compound & symmetry & system & functional & result \\
\hline
PbS & Cmcm, #63 & - & r2SCAN+rVV10 & exfoliation energy 29.1 meV/Å²; exfoliation energy without the dispersion term 12.08 meV/Å² \\
luzonite-type In$_3$GaAs$_4$ & P$\bar{4}$3m, #215 & $\mathrm{Ni_{In}}$ & r2SCAN+rVV10, against HSE06's band edges & defect's acceptor level, above the valence-band top 0.36 eV; defect's deepest level, from the nearer band edge 0.22 eV \\
Sc12Ni5Pb & Immm & - & r²SCAN & surface energy of the lowest termination of the easiest face 1.19 J/m² \\
FeRhSb$_4$ & P$\bar{1}$, #2 & - & r²SCAN & energy of formation -0.21 eV per atom \\
Pr$_2$N & R$\bar{3}$m, #166 & neutral $\mathrm{V_{N}}$, N-rich conditions & r2SCAN+rVV10 & defect formation energy 3.74 eV \\
BeP$_2$(10$\bar{1}$) & C2/c, #15 & - & r²SCAN & surface energy 1.08 J/m² \\
WCl2 & Cmce & - & r²SCAN & shear modulus 7 GPa; Young's modulus 16 GPa \\
CuInTeS & I2$_1$2$_1$2$_1$, #24 & - & HSE06+D3 & computed least direct gap 1.01 eV; computed band gap with spin-orbit coupling 0.87 eV; density 5.71 g/cm³; energy above competing phases 44 meV/atom \\